Calculated properties

Formula, Space group, Theory, Splitting of the top two valence bands [eV]
PdCrO4, C2/c, r2SCAN meta-GGA, 0.00
MoSr3N4, C2/c, r2SCAN meta-GGA, 0.00
CdCs2F4, I4/mmm, r2SCAN meta-GGA, 0.00
CdSiSb2, I-42d, r2SCAN+rVV10, 0.15
Cd2Rb2CsCl7, I4/mmm, r2SCAN+rVV10, 0.00
CuBiOSe, P4/nmm, r2SCAN meta-GGA, 0.00
BeNa2GeTe4, I-4, r2SCAN+rVV10, 0.59
Ta2Rh2GaSb, I-42d, r2SCAN meta-GGA, 0.00
Cs3Tb2YTe6, C2/m, r2SCAN+rVV10, 0.00
ordered Hf0.5Zr0.5CoSb, Pm, r2SCAN meta-GGA, 0.00
AuKS5, Ibam, r2SCAN meta-GGA, 0.00
Tl3PaPo4, Cmmm, r2SCAN+rVV10, 0.67